Task: estimate the DFT (r2SCAN) result for Heusler AlRu2Nb.
Answer: electronic DOS in a window of about ±0.2 eV centered on the Fermi energy 0.039 states/eV per atom

Task: estimate the DFT (PBEsol) result for the (111) surface of L12 FePd3 (space group Pm-3m) (4.4 Å film).
Answer: electronic DOS in a window of about ±0.2 eV centered on the Fermi energy 1.017 states/eV per atom, DOS spin polarization near EF -54.97 % and max. atomic spin moment ms 3.233 μB

Task: estimate the DFT (r2SCAN) result for a (010)-oriented HfTi2CN2 surface (space group Imm2, no. 44) (4.3 Å thin film).
Answer: electronic DOS in a window of about ±0.2 eV centered on the Fermi energy 0.451 states/eV per atom

Task: estimate the RPBE result for the (0001) surface of hcp Cd (space group P63/mmc) (13.2 Å film).
Answer: electronic DOS in a window of about ±0.2 eV centered on the Fermi energy 0.329 states/eV per atom

Task: estimate the DFT (PBE) result for a (110)-oriented CaF2-type CoSi2 surface (9.4 Å thin film).
Answer: electronic DOS in a window of about ±0.2 eV centered on the Fermi energy 0.546 states/eV per atom

Q: What does rSCAN give for MoReSe4 (space group Cm)?
A: The electronic DOS in a window of about ±0.2 eV centered on the Fermi energy is 0.399 states/eV per atom.

Task: estimate the DFT (PBEsol) result for Al3Ag (space group P-6m2, no. 187).
Answer: electronic DOS in a window of about ±0.2 eV centered on the Fermi energy 0.371 states/eV per atom

Task: estimate the LDA (VWN) result for a (001)-oriented Nb2Ti3N5 surface (space group Immm, no. 71) (22.8 Å thin film).
Answer: electronic DOS in a window of about ±0.2 eV centered on the Fermi energy 0.461 states/eV per atom

Q: What does DFT (LDA) give for CuAl (space group P4/mmm, no. 123)?
A: The electronic DOS in a window of about ±0.2 eV centered on the Fermi energy is 0.328 states/eV per atom and the ⟨vF⟩ is 9.678 10⁵ m/s.

Task: estimate the DFT (PBE) result for a (110)-oriented AlLaGe surface (space group I41md, no. 109) (7.7 Å thin film).
Answer: electronic DOS in a window of about ±0.2 eV centered on the Fermi energy 0.519 states/eV per atom

Q: What does LDA (VWN) give for a sheet of ZrSeTe (space group P3m1, no. 156) (N = 4 layers)?
A: The electronic DOS in a window of about ±0.2 eV centered on the Fermi energy is 0.267 states/eV per atom.

Task: estimate the DFT (PBE) result for MoWC (space group P3m1, no. 156).
Answer: electronic DOS in a window of about ±0.2 eV centered on the Fermi energy 0.465 states/eV per atom and ⟨vF⟩ 6.596 10⁵ m/s